{"formula": "Ba2NiGe3", "sg": "Fmmm", "xc": "r2SCAN", "average volume per atom [Å³ per atom]": 26}
{"formula": "Heusler LiPd2Ge", "sg": "Fm-3m", "xc": "r2SCAN", "shear modulus of elasticity [GPa]": 33.6, "E-modulus [GPa]": 93.2, "Poisson's ratio ν": 0.39, "crystal density [g/cc]": 8.88, "modulus of hydrostatic compression [GPa]": 135, "Ranganathan–Ostoja-Starzewski anisotropy index": 6.5}
{"formula": "Zr6AuC4", "sg": "Cmcm", "xc": "r2SCAN", "theoretical bandgap [eV]": 0.0}
{"formula": "EuRuRhGe2", "sg": "I-4m2", "xc": "r2SCAN", "formation enthalpy [eV atom⁻¹]": -0.8}
{"formula": "Sr3Ta2VO9", "sg": "P-3m1", "xc": "r2SCAN+U", "K/μ": 1.64, "P-wave velocity VP [km s⁻¹]": 6.42, "transverse sound velocity [km s⁻¹]": 3.72, "Debye velocity [km s⁻¹]": 4.13, "θ_Debye [K]": 524, "minimal lattice thermal conductivity (k_min) [W/m·K]": 1.4}
{"formula": "La3Y2", "sg": "P-3m1", "xc": "r2SCAN", "formation enthalpy [eV atom⁻¹]": 0.0}
{"formula": "TiNiGa", "sg": "P-62m", "xc": "r2SCAN", "L* value": 80, "CIE 1976 a* coordinate": 1, "b* coordinate in CIELAB colour space": 1, "C* (CIELAB color)": 1}
{"formula": "Y3Ir2AuZn3", "sg": "P-62m", "xc": "r2SCAN", "C11 [GPa]": 157, "C12 [GPa]": 80.3, "C13 [GPa]": 90.6, "C33 [GPa]": 145, "C44 [GPa]": 48.0}